Calculated properties

Ti₁₆Ni₄₈C (space group Fm-3m, cubic), ISPIN = 1; r2SCAN; calculated density 8.09 g/cm3; crystal binding energy relative to isolated atoms 5.11 eV atom⁻¹; N(EF) 0.628 per eV per atom
Pt₂Cu (13-1) surface (space group C2/m, monoclinic); r2SCAN+rVV10; work function 5.53 eV
Na2NbO2(AsO4) (space group C2/c); r2SCAN; cell volume per atom 13.6 Å3/atom
red copper oxide (space group Pbcm, orthorhombic); r2SCAN+U+rVV10; magnetic moment 0.00 μB per atom
Hg2Cd2TeSe3 (space group C2), temperature: 300; r2SCAN+rVV10; lattice thermal conductivity along the c axis at 300 K (BTE, r2SCAN) 0.45 W/mK
Zn3TeO4F4 (space group P2/c); r2SCAN+rVV10; compression modulus 134 GPa
ZrOs₂Si₂ (010) surface (space group Pbca, orthorhombic); r2SCAN (remark: on (010), nearest to Os); dissociative adsorption barrier of gas-phase H₂ (r2SCAN) 0.19 eV; r2SCAN TS energy for H₂ dissociation relative to the gas-phase molecule and clean surface 0.19 eV
Bi₃O₄Cl (space group I23, cubic); a learned potential, on slabs that it relaxed and DFT didn't; mean surface energy γ of the equilibrium morphology (slabs relaxed by ML force field, not by DFT) 0.44 J/m^2; percentage area of the dominant form in the equilibrium habit, from slabs optimised with a machine-learned interatomic potential and not DFT 55 %; equilibrium crystal shape (ECS) flatness (slabs relaxed by ML potential, not DFT) 1; elongation of the equilibrium crystal shape from slabs relaxed with a machine-learned potential rather than DFT 1; Wulff particle sphericity Ψ (surface slabs relaxed by a machine-learning force field, not DFT) 0.93
AgGaOS (210) surface (space group P2₁/c, monoclinic); r2SCAN (remark: perhaps lowered by a distortion); surface energy γ 0.37 J/m^2
Na₅Ca₇Co₄N₁₂ (space group Pm, monoclinic); r2SCAN (remark: the magnetic order is undecided); maximum local magnetic moment 1.67 μB; μ_0M_s 0.03 T; magnetic energy difference ΔE = E_other − EFM (lowest-energy other order) -22 meV per magnetic atom
lanthanum orthoniobate (012) surface (space group P2₁/c, monoclinic); r2SCAN+rVV10; surface energy γ 1.06 J/m^2
Ti₂W₂AlC₃ (space group P6₃/mmc, hexagonal); r2SCAN; cell volume per atom 11.8 Å3/atom